Computed values

Q: What does r2SCAN meta-GGA give for In<sub>4</sub>Ga<sub>2</sub>Al<sub>2</sub>Sb<sub>3</sub>As<sub>5</sub> [Amm2, orthorhombic] (remark: doubtful: it includes the strain energy of another functional's geometry)?
A: The mixing energy relative to In<sub>2</sub>GaAlSb<sub>4</sub> and In<sub>2</sub>GaAlAs<sub>4</sub> in the Pmm2 structure is 21.41 meV/atom.

Task: estimate the HSE06 hybrid DFT result for In<sub>4</sub>Ga<sub>2</sub>Al<sub>2</sub>SbAs<sub>7</sub> [Amm2, orthorhombic] (remark: doubtful: it includes the strain energy of another functional's geometry).
Answer: mixing energy relative to In<sub>2</sub>GaAlSb<sub>4</sub> and In<sub>2</sub>GaAlAs<sub>4</sub> in the Pmm2 structure 7.013 meV/atom

Task: estimate the DFT (PBEsol) result for In2GaAlSb3As [Amm2].
Answer: mixing energy relative to In<sub>2</sub>GaAlSb<sub>4</sub> and In<sub>2</sub>GaAlAs<sub>4</sub> in the Pmm2 structure 10.76 meV/atom